compound	space group	theory	mean density of states in a window of roughly ±0.2 eV centred on EF [states/eV per atom]	degree of spin polarisation around EF [%]	largest atomic spin magnetic moment [Bohr magnetons]
Al3CoCuPt	P4mm	DFT (PBEsol)	0.332	5.11	0.527